Computed values

amorphous In-Ga oxide (In:Ga = 1:5), In atom (bonded to 6 O; 3.82 Å from the defect) at an O vacancy holding one H (charge -1; as H on metal; the missing O was bonded to 1 In and 2 Ga; nearest metals Ga at 1.7 Å, In at 1.9 Å, Ga at 2.1 Å, Ga at 3.1 Å and Ga at 3.6 Å); LAK on r2SCAN geometries (remark: such values missed their lab check, which had only other elements; a learned potential made the glass; metals trap two of the electrons, and in HSE06 such forms are almost never as stable as charge +1; the sign means little, as η is near 1); quadrupole coupling C_Q of ¹¹⁵In: -187 MHz
In-Ga-O in the amorphous phase (In:Ga at. ratio 2:1), In atom (with a share of the trapped electrons; neighbours O at 2.10, 2.17, 2.27 and 2.37 Å; nearest metal In at 2.97 Å; 1.59 Å from the defect) at an O vacancy with one H 4.1 Å away (charge -1; as H on metal; the missing O was bonded to 1 In and 2 Ga; the metals nearest to the vacant site are In at 1.6 Å, In at 1.6 Å, In at 2.9 Å, In at 3.2 Å and Ga at 3.5 Å); LAK on r2SCAN geometries (remark: such values missed their lab check, which had only other elements; a learned potential made the glass; metals trap two of the electrons, and in HSE06 such forms are almost never as stable as charge +1); quadrupole coupling C_Q of ¹¹⁵In: 180 MHz; field-gradient asymmetry η: 0.36
amorphous In-Ga-Zn-O (In:Ga:Zn = 10:1:1), In atom (bonded to 5 O at 2.05 to 2.26 Å), non-defective cell, melt-quench realization 7; HSE06 on r2SCAN geometries (remark: such values missed their lab check, which had only other elements; a learned potential made the glass); quadrupole coupling C_Q of ¹¹⁵In: 304 MHz
amorphous In-Ga-Zn-O (In:Ga:Zn = 1:2:1), In atom (bonded to 5 O; 3.24 Å from the defect) at an O vacancy (charge +2; the missing O was bonded to 1 In and 2 Ga; nearest metals Ga at 2.1 Å, Ga at 2.3 Å, In at 3.2 Å, In at 3.4 Å and Ga at 3.5 Å); r2SCAN (remark: such values missed their lab check, which had only other elements; a learned potential made the glass; the structure isn't a minimum in HSE06; includes a lasting rearrangement of the glass); quadrupole coupling C_Q of ¹¹⁵In: 331 MHz; field-gradient asymmetry η: 0.69
amorphous In-Ga-Zn oxide (In:Ga:Zn = 3:2:1), In atom (bonded to 6 O at 2.12 to 2.40 Å), defect-free, quenched sample 3; HSE06 on r2SCAN geometries (remark: such values missed their lab check, which had only other elements; a learned potential made the glass); quadrupole coupling C_Q of ¹¹⁵In: 166 MHz
In-Zn-O in the amorphous phase (In:Zn at. ratio 5:1), In atom (bonded to 5 O at 2.10 to 2.15 Å), non-defective cell, melt-quench realization 6; HSE06 on r2SCAN geometries (remark: such values missed their lab check, which had only other elements; a learned potential made the glass); quadrupole coupling C_Q of ¹¹⁵In: 231 MHz
amorphous In-Ga-Zn-O (In:Ga:Zn = 3:1:1), In atom (bonded to 6 O; 3.85 Å from the defect) at an O vacancy holding one H (charge -1; as H on metal; the missing O was bonded to 2 In and 2 Zn; nearest metals Zn at 1.8 Å, Zn at 1.9 Å, In at 2.1 Å, In at 2.6 Å and Zn at 3.7 Å); HSE06 on r2SCAN geometries (remark: such values missed their lab check, which had only other elements; a learned potential made the glass; it may ionize in a larger cell; metals trap two of the electrons, and in HSE06 such forms are almost never as stable as charge +1); quadrupole coupling C_Q of ¹¹⁵In: 135 MHz
amorphous In-Ga-Zn-O (In:Ga:Zn = 1:3:6), In atom (bonded to 5 O; 3.65 Å from the defect) at an O vacancy with one H 2.9 Å away (charge -1; as H on metal; the missing O was bonded to 1 Ga and 2 Zn; the metals nearest to the vacant site are Ga at 1.5 Å, Zn at 1.7 Å, Zn at 1.8 Å, Zn at 2.7 Å and Ga at 3.3 Å); HSE06 on r2SCAN geometries (remark: such values missed their lab check, which had only other elements; a learned potential made the glass; metals trap two of the electrons, and in HSE06 such forms are almost never as stable as charge +1; the sign means little, as η is near 1); quadrupole coupling C_Q of ¹¹⁵In: -137 MHz
In-Zn-O in the amorphous phase (In:Zn at. ratio 1:3), In atom (bonded to 5 O; 3.66 Å from the defect) at interstitial H (charge +1; as a hydroxyl; nearest metals Zn at 2.4 Å, Zn at 2.4 Å, Zn at 2.5 Å, Zn at 2.5 Å and In at 3.0 Å); r2SCAN (remark: such values missed their lab check, which had only other elements; a learned potential made the glass; includes a lasting rearrangement of the glass; the sign means little, as η is near 1); quadrupole coupling C_Q of ¹¹⁵In: -55 MHz; field-gradient asymmetry η: 0.90
a-In2O3, In atom (bonded to 5 O; 3.72 Å from the defect) at interstitial H (charge +1; as a hydroxyl; nearest metals In at 2.5 Å, In at 2.6 Å, In at 2.7 Å, In at 2.8 Å and In at 2.9 Å); LAK on r2SCAN geometries (remark: such values missed their lab check, which had only other elements; a learned potential made the glass); quadrupole coupling C_Q of ¹¹⁵In: 219 MHz
amorphous In-Ga-Zn oxide (In:Ga:Zn = 2:3:1), In atom (bonded to 5 O at 2.05 to 2.36 Å), defect-free, quenched sample 4; r2SCAN (remark: such values missed their lab check, which had only other elements; a learned potential made the glass); quadrupole coupling C_Q of ¹¹⁵In: 250 MHz; field-gradient asymmetry η: 0.69
amorphous In-Ga-Zn-O (In:Ga:Zn = 4:1:1), In atom (bonded to 5 O; 3.78 Å from the defect) at interstitial H (charge -1; as H on metal; nearest metals Ga at 1.6 Å, In at 2.0 Å, In at 3.1 Å, In at 3.3 Å and In at 3.4 Å); r2SCAN (remark: such values missed their lab check, which had only other elements; a learned potential made the glass; usually not the lowest form at this charge; includes a lasting rearrangement of the glass); quadrupole coupling C_Q of ¹¹⁵In: -173 MHz; field-gradient asymmetry η: 0.75